Calculated properties

## α-cristobalite SiO2(101) with 4.9 single silanols per nm², reaction O-Mg(C5H5)* + H2O2 → O-Mg(OOH)* + CpH (co-reactant's ligand exchange; following O-H* + MgCp2 → O-Mg(C5H5)* + CpH; the grafted Mg is bonded to one O and one OH of the surface), 1.63 nm² cell
HSE06-D3(BJ)//r²SCAN+rVV10 with a ωB97M-V cluster correction results
remark: r2SCAN+rVV10 missed its lab check on barriers; a lower path may exist
activation barrier (from the adsorbed state): 0.60 eV
transition-state energy (relative to the separated reactants): -0.25 eV
reverse barrier (from the adsorbed products): 0.72 eV
overall barrier (largest rise from any state to a later one, desorption included): 0.73 eV

## β-Si3N4(10-10) with NH2 at 4.5 × 10¹⁴ cm⁻² and NH at 4.5 × 10¹⁴ cm⁻², reaction N-H* + WF6 → N-WF5* + HF (first ligand exchange), slab area 1.32 nm² per cell
RPBE//r²SCAN+rVV10 results
remark: r2SCAN+rVV10 missed its lab check on barriers; other bonds change too
activation barrier (from the adsorbed state): 0.72 eV
transition-state energy (relative to the separated reactants): 0.87 eV
reverse barrier (from the adsorbed products): 1.19 eV
overall barrier (largest rise from any state to a later one, desorption included): 0.87 eV

## otherwise clean Si0.5Ge0.5(001)-2×1 with its in-plane lattice constant fixed to that of Si (strain −2.0%), reaction SnH3* → SnH2* + H* (decomposition of an adsorbed fragment; the group's H moves to a surface Si atom that is three or more bonds from its site, and its Sn atom bonds to a surface Si atom that is two bonds from its site) at the two atoms of one dimer (Si-SnH3 and Si-H), periodic surface cell, 2.36 nm²
rev-vdW-DF2//r²SCAN+rVV10 results
remark: r2SCAN+rVV10 missed its lab check on barriers; a state with two lone dangling bonds may have a lower, spin-polarized form; one random arrangement of the alloy
activation barrier: 0.27 eV
reverse barrier: 1.05 eV

## LaF3(0001), ligand transfer F* + SiCl3(CH3) → Cl* + SiFCl2(CH3), which hands Cl to a top La atom (originally bonded to 9 F), 1.33 nm² cell
rev-vdW-DF2//r²SCAN+rVV10 results
remark: r2SCAN+rVV10 missed its lab check on barriers; other bonds change too
activation barrier (from the start of the path): 0.29 eV
transition-state energy (relative to the separated reactants): -0.18 eV
reverse barrier (from the adsorbed products): 0.89 eV
overall barrier (largest rise from any state to a later one, desorption included): 0.55 eV

## HfF4(100), ligand transfer F* + CCl4 → Cl* + CFCl3, which hands Cl to a top Hf atom (originally bonded to 6 F), 1.52 nm^2 surface supercell
r²SCAN+rVV10 results
remark: this method missed its lab check on barriers
activation barrier (from the adsorbed state): 0.30 eV
transition-state energy (relative to the separated reactants): -0.18 eV
reverse barrier (from an intermediate): 0.29 eV

## dimerized silicon (100)-(2×1) with one Si–H bond per dimer atom, reaction Si-H* + B(OiPr)3 → Si-B(OiPr)2* + iPrOH (ligand exchange on a hydrogen-ended surface), slab area 1.18 nm² per cell
HSE06-D3(BJ)//r²SCAN+rVV10 with a ωB97M-V cluster correction results
remark: not checked against measurements
activation barrier (from the adsorbed state): 2.19 eV
transition-state energy (relative to the separated reactants): 1.52 eV
reverse barrier (from the adsorbed products): 0.74 eV
overall barrier (largest rise from any state to a later one, desorption included): 2.19 eV

## H-covered Ge(001)-2×1, reaction AsH3(g) + H* → AsH2* + H2(g) (exchange with a surface group; the two bonds swap partners) at a surface Ge atom, periodic surface cell, 2.56 nm²
rev-vdW-DF2//r²SCAN+rVV10 results
remark: not checked against measurements
activation barrier (from the adsorbed state): 1.60 eV
transition-state energy (relative to the separated reactants): 1.42 eV
reverse barrier (from the adsorbed products): 2.01 eV
overall barrier (largest rise from any state to a later one, desorption included): 1.60 eV

## AlN(10-10) passivated with one NH2 group per top-layer Al and one H atom per top-layer N, reaction N-AlMe2* + H → N-AlMe(CH2)* + H2 (hydrogen abstraction by a radical; following N-H* + AlMe3 → N-AlMe2* + CH4; the grafted Al is bonded to one N and one NH2 of the surface), slab area 0.93 nm² per cell
rev-vdW-DF2//r²SCAN+rVV10 results
remark: not checked against measurements
activation barrier (from the adsorbed state): 0.30 eV